- HfF4 (100), reaction Hf(OCH3)* + F* + Si(CH3)3(OCH3)(g) → Hf(OCH3)2* + SiF(CH3)3(g) at a top Hf atom (originally bonded to 6 F), cell area 1.52 nm²: rev-vdW-DF2//r2SCAN+rVV10 (remark: not checked against measurements; a state may be metastable) energy change on ligand uptake -0.29 eV
- α-AlF3 (01-12) surface with one additional AlF3 unit on it, reaction Al(CH3)2* + F* + Al(CH3)3(g) → Al(CH3)3* + AlF(CH3)2(g) at the added Al atom (originally bonded to 5 F), cell area 1.92 nm²: RPBE//r2SCAN+rVV10 (remark: not checked against measurements; a state may be metastable) energy change on ligand uptake 0.78 eV
- amorphous HfO2 with 6.7 F per nm², reaction Hf(hfac)3* + F* + Hhfac(g) → Hf(hfac)4* + HF(g) at a top Hf atom (originally bonded to 5 F and 1 O), 1.19 nm² cell: rev-vdW-DF2//r2SCAN+rVV10 (remark: not checked against measurements; a state may be metastable; crowded by its periodic images; one patch of a glass that a learned potential made; the surface is metastable, as it has a lower form) energy change on ligand uptake 1.49 eV
- CuCl2 (001), reaction Cu* + TMEDA(g) → Cu(TMEDA)* (TMEDA = tetramethylethylenediamine) at a top Cu atom (originally bonded to 4 Cl), cell area 1.67 nm²: RPBE//r2SCAN+rVV10 (remark: not checked against measurements; a lower magnetic state may exist; a state may be metastable; its electronic state is in doubt) energy change on ligand uptake 0.34 eV